Simulation summary

trigonal MoTiTaS₆ in P3m1, trigonal was studied in rVV10 (remark: without LO-TO splitting), where its highest phonon wavenumber at q = 0 (without LO–TO splitting) equals 417 cm-1.